Formula, Case, Functional, Remark, Electron-impact total ionization cross section (TICS) at 12 eV [Å²], Electron-impact total ionization cross section (TICS) at 15 eV [Å²], Electron-impact total ionization cross section (TICS) at 20 eV [Å²], Electron-impact total ionization cross section (TICS) at 30 eV [Å²], Electron-impact total ionization cross section (TICS) at 50 eV [Å²], Electron-impact total ionization cross section (TICS) at 70 eV [Å²]
gaseous MoO2Cl(OH), name: chloro(hydroxo)dioxomolybdenum, binary-encounter-Bethe (BEB) theory on G0W0 levels//ωB97X-D3(BJ), not checked against measurements, 6.15e-05, 0.939, 3.56, 7.37, 10.9, 12.0
gaseous ZrCl3(dmae), name: trichloro(2-dimethylaminoethoxo)zirconium, binary-encounter-Bethe (BEB) theory on Hartree-Fock orbitals with an ωB97M-V threshold, not checked against measurements, 0.230, 2.47, 8.00, 16.3, 23.6, 25.4
gaseous SnCl3(OEt), name: trichloro(ethoxo)tin, binary-encounter-Bethe (BEB) theory on G0W0 levels//ωB97X-D3(BJ), not checked against measurements, 0.101, 2.21, 7.08, 13.9, 19.4, 20.5
gaseous TaO(OMe)3, name: trimethoxooxotantalum, binary-encounter-Bethe (BEB) theory on G0W0 levels//ωB97X-D3(BJ), not checked against measurements, 0.438, 2.32, 6.52, 12.9, 18.6, 20.3
gaseous VOCl3, name: trichlorooxovanadium, binary-encounter-Bethe (BEB) theory on G0W0 levels//ωB97X-D3(BJ), not checked against measurements, 0.00214, 1.40, 4.89, 9.51, 13.4, 14.3
gaseous OsO3, name: osmium trioxide, binary-encounter-Bethe (BEB) theory on G0W0 levels//ωB97X-D3(BJ), not checked against measurements, 0.0588, 0.595, 2.30, 5.04, 7.70, 8.60